compound  space group  case  functional  remark  result
CaScPt2Zn  I-4m2  -  SevenNet-0 (machine-learned potential)  -  elastic tensor component C44 22.60 GPa; Hill-averaged Poisson ratio 0.410
ZrCuAg  P4/nmm  -  LDA  -  ΔEf -0.04 eV atom⁻¹
BaAg2Br8  I422  +2% uniaxial strain parallel to [110]  PBEsol  without LO-TO splitting  highest optical phonon frequency at Γ 215 1/cm
CsLuO2  P63/mmc  -  r²SCAN  -  ΔEf -2.90 eV atom⁻¹
SiGe2S6  Fdd2  -  r²SCAN  -  highest zone-center phonon frequency of the computed cell 545.2 1/cm; ΔE_mix vs. Fdd2 GeS2 and Fdd2 SiS2 1.028 meV atom⁻¹
I4BrCl  C2  -  HSE06+D3(BJ)  -  calculated bandgap energy 1.81 eV
ScPdIn5  P4/mmm  -  PET-OMAD-S (machine-learned potential)  without LO-TO splitting  highest optical phonon frequency at Γ 188 1/cm
titanium triselenide  P21/m  +2.4% [010]/[100] shear strain  rVV10  -  calculated bandgap energy 0.00 eV
post-perovskite calcium tin oxide  -  -  QSGW  -  calculated smallest direct gap 5.678 eV
Sb4AlNAs4  I-4  +1% uniaxial strain parallel to [110]  LDA  without LO-TO splitting  highest optical phonon frequency at Γ 390 1/cm
In3AlSbP3  Pm  -  PBEsol  -  B0 61 GPa
Ag3As11  Cm  +1% biaxial strain in the (001) plane  PBEsol  -  cell volume per atom 24.4 Å3/atom
In3As2  P-3m1  -  PBEsol  -  lowest zone-center optical phonon frequency (negative if imaginary) 58.69 1/cm
Hf2S  P63/mmc  +2.4% biaxial strain in the (10-10) plane  r²SCAN  -  E_strain 17.91 meV atom⁻¹; mean in-plane stress σ∥ (positive = tensile) 5.861 GPa
Ga2S2Se  Cc  -3% (001) biaxial strain, out-of-plane dimension fixed  LDA  -  E_strain 13.44 meV atom⁻¹; mean in-plane stress σ∥ (positive = tensile) -3.524 GPa
NiS2  P-3m1  -  HSE06  -  average DOS within approximately ±0.2 eV of the Fermi level 0.301 states/eV per atom; average vF 3.654 10⁵ m/s
SrLa2YRu  P4/mmm  -  HSE06  -  calculated bandgap energy 0.00 eV
C3Si7  Imm2  -  PBEsol  -  ΔEf 0.46 eV atom⁻¹
ZrPd6Sb  P4/mmm  -  PBEsol  -  lowest zone-center optical phonon frequency (negative if imaginary) 75.53 1/cm; phonon resistivity ρph perpendicular to c at T = 300 K 38.23 μΩ cm; phonon resistivity ρph parallel to c at T = 300 K 60.87 μΩ cm; e-ph coupling constant 0.349; electronic mean free path ℓ at 300 K 4.997 nm
CdHg2ZnTeS3  Amm2  +6.75% [010]/[001] shear strain  LDA  -  E_strain 10.41 meV atom⁻¹; shear stress 1.954 GPa
MnFe2ZnN  P4/mmm  (110) plane strained biaxially by +2%  LDA  -  total magnetic moment per atom 0.89 Bohr magnetons per atom
AlIn2N3  Imm2  -  PBEsol  -  calculated smallest direct gap 0.526 eV
InSiS3  P-31m  (0001) plane strained biaxially by +1%  r²SCAN+D4  -  cell volume per atom 22.3 Å3/atom
SrCd2Si2  I4/mmm  -  PBEsol+D3  -  average DOS within approximately ±0.2 eV of the Fermi level 0.285 states/eV per atom